Li$_{4}$(BH$_{4}$)Cl$_{3}$ [Cc, monoclinic] by DFT-PBEsol -> largest transverse coefficient e31,f of a clamped film 0.48 C/m², largest harvesting figure e31,f²/ε 3.7 GPa